Within r2SCAN, the complex formed by an oxygen-site vacancy and a zirconium substitutional on hafnium in baddeleyite-type HfO$_{2}$ (oxygen site having 3 hafnium neighbours, mean distance 2.08 Å, excess of spin-up over spin-down worth 1 μB at charge +1 and 0 μB at charge 0, charge 0 relaxed to a metastable form) (remark: the host also self-traps holes; such barriers missed their lab check, and real ones can be far lower) is found to have a classical capture barrier from the configuration-coordinate curves (hole capture at charge 0) of 1.54 eV and a Marcus capture barrier (hole capture at charge 0) of 1.58 eV. Interstitial Ru in alpha-Al2O3 (space group R-3c) (net spin 2 μB at charge +4 and 1 μB at charge +3) was studied in DD-r²SCAN (remark: the same atoms are lower as another defect; it has rearranged away from the named sites; an unsure charge correction; such barriers missed their lab check, and real ones can be far lower), where its classical capture barrier from the configuration-coordinate curves (hole capture at charge +3) equals 0.16 eV and its Marcus capture barrier (hole capture at charge +3) equals 0.14 eV. Within HISS, a tantalum interstitial in 4H-SiC (net magnetization 1 μB (q = +4), 0 μB (q = +3)) (remark: the same atoms are lower as another defect; an unsure charge correction; such barriers missed their lab check, and real ones can be far lower) is found to have a classical capture barrier from the configuration-coordinate curves (hole capture at charge +3) of 0.00 eV and a Marcus capture barrier (hole capture at charge +3) of 0.00 eV. Ag on Ge's site in diamond-cubic Ge (space group Fd-3m) (net spin 0 μB at charge +1 and 1 μB at charge 0) was studied in HSE06 (remark: the spin is unsure; the carrier changes its orbital on the way; from an extrapolated curve; such barriers missed their lab check, and real ones can be far lower), where its classical capture barrier from the configuration-coordinate curves (hole capture at charge 0) equals 0.01 eV. Within DD-r²SCAN, a rhodium interstitial in hexagonal GaN (net magnetization 2 μB (q = +1), 1 μB (q = 0)) (remark: one vibration describes it poorly; such barriers missed their lab check, and real ones can be far lower) is found to have a classical capture barrier from the configuration-coordinate curves (electron capture at charge +1) of 0.16 eV. An yttrium substitutional on silicon in beta-Si$_{3}$N$_{4}$ (net magnetization 2 μB (q = +1), 1 μB (q = 0)) was studied in r2SCAN (remark: it has rearranged away from the named sites; one charge would lose its carrier to a band; such barriers missed their lab check, and real ones can be far lower), where its classical capture barrier from the configuration-coordinate curves (hole capture at charge 0) equals 0.20 eV. Within DD-r²SCAN, a beryllium substitutional on silicon in low quartz (SiO$_{2}$) (net magnetization 1 μB (q = +1), 0 μB (q = 0)) (remark: the same atoms are lower as another defect; the spin is unsure; from an extrapolated curve; such barriers missed their lab check, and real ones can be far lower) is found to have a classical capture barrier from the configuration-coordinate curves (hole capture at charge 0) of 0.12 eV. Within DD-r²SCAN, a rhenium substitutional on zirconium in baddeleyite (ZrO$_{2}$) (net magnetization 2 μB (q = +1), 3 μB (q = 0)) (remark: a lower electronic state was found; from an extrapolated curve; such barriers missed their lab check, and real ones can be far lower) is found to have a classical capture barrier from the configuration-coordinate curves (electron capture at charge +1) of 0.27 eV. A platinum substitutional on silicon in zinc-blende SiGe (ordered-alloy cell, N↑ − N↓ equivalent to 1 μB with defect charge -1 and 0 μB with defect charge -2) was studied in DD-r²SCAN (remark: the same atoms are lower as another defect; the spin is unsure; such barriers missed their lab check, and real ones can be far lower), where its classical capture barrier from the configuration-coordinate curves (electron capture at charge -1) equals 0.02 eV, its Marcus capture barrier (electron capture at charge -1) equals 0.03 eV and its Marcus capture barrier (hole capture at charge -2) equals 1.76 eV. A vacancy of Si in diamond cubic Si (space group Fd-3m) (net spin 1 μB at charge +1 and 0 μB at charge 0) was studied in HISS (remark: the spin is unsure; a lower electronic state was found; the carrier changes its orbital on the way; may be wrong, to judge by measurements; from an extrapolated curve; such barriers missed their lab check, and real ones can be far lower), where its classical capture barrier from the configuration-coordinate curves (electron capture at charge +1) equals 0.05 eV, its Marcus capture barrier (electron capture at charge +1) equals 0.03 eV, its classical capture barrier from the configuration-coordinate curves (hole capture at charge 0) equals 0.01 eV and its Marcus capture barrier (hole capture at charge 0) equals 0.00 eV. Within r2SCAN, an oxygen substitutional on phosphorus in ZB InP (net magnetization 0 μB (q = +1), 1 μB (q = 0)) (remark: such barriers missed their lab check, and real ones can be far lower) is found to have a classical capture barrier from the configuration-coordinate curves (electron capture at charge +1) of 0.01 eV, a Marcus capture barrier (electron capture at charge +1) of 0.01 eV, a classical capture barrier from the configuration-coordinate curves (hole capture at charge 0) of 1.49 eV and a Marcus capture barrier (hole capture at charge 0) of 1.32 eV. Cr on Ga's site in beta-Ga2O3 (space group C2/m) (on the Ga site with 4 O neighbours at a mean 1.84 Å, net spin 1 μB at charge +2 and 2 μB at charge +1, in a metastable form at charge +1) was studied in DD-r²SCAN (remark: the host also self-traps holes; from an extrapolated curve; such barriers missed their lab check, and real ones can be far lower), where its classical capture barrier from the configuration-coordinate curves (hole capture at charge +1) equals 0.01 eV. A rhodium substitutional on zinc in wurtzite ZnO (net magnetization 2 μB (q = +1), 3 μB (q = 0)) was studied in DD-r²SCAN (remark: a lower electronic state was found; one vibration describes it poorly; such barriers missed their lab check, and real ones can be far lower), where its classical capture barrier from the configuration-coordinate curves (electron capture at charge +1) equals 0.05 eV, its Marcus capture barrier (electron capture at charge +1) equals 0.00 eV, its classical capture barrier from the configuration-coordinate curves (hole capture at charge 0) equals 0.09 eV and its Marcus capture barrier (hole capture at charge 0) equals 0.00 eV.